CCSD(T) with measured sublimation enthalpies and rev-vdW-DF2's formation energy of the solid predicts that the reaction Mo(C6H6)2(g) + 8/3 SiH3Cl(g) → MoSi2(s) + 2 C6H6(g) + 2/3 SiCl4(g) + 4 H2(g) has a ΔH_rxn(298 K) of -3.73 eV.